Task: estimate the r2SCAN meta-GGA result for Lu₂S [P4/nmm].
Answer: resistivity at 300 K 53.4 μΩ cm

Task: estimate the r2SCAN meta-GGA result for LaSF [R-3m].
Answer: energy relative to the P4/nmm structure 105.8 meV/atom

Task: estimate the MACE-MPA-0 (machine-learned potential) result for SrPt₂GeAl [I4̄m2].
Answer: elastic constant C44 37.81 GPa, Poisson's ratio (Hill average) 0.354, longitudinal speed of sound in a polycrystal 3.612 km/s, transverse speed of sound in a polycrystal 1.717 km/s and elastic Debye temperature 210.7 K

Task: estimate the MACE-MPA-0+D3(BJ) (machine-learned potential) result for MgSnO3 [P21/m] (remark: without LO-TO splitting).
Answer: highest zone-center phonon frequency 709 cm⁻¹

Task: estimate the LAK result for ScPdSi [P6₃/mmc] (remark: doubtful).
Answer: density of states within about 0.2 eV of the Fermi level 0.463 states/eV per atom

Task: estimate the DFT-LDA result for YGaSi2 [P4/mmm] (on the lattice of YGaAl2) (remark: doubtful).
Answer: mean Fermi velocity 6.902 10⁵ m/s

Q: What does r2SCAN meta-GGA give for InAl2P3 [P3m1]?
A: The volume is 22.1 Å³ per atom.

Task: estimate the SevenNet-0 (machine-learned potential) result for W2TaB2 [P4/mbm].
Answer: formation energy -0.46 eV per atom